Calculated properties

## Mg3TeSe2 (space group Immm), ε_biax = +2% in the (010) plane, all other strains zero
DFT-HSE06 results
calculated energy gap: 1.45 eV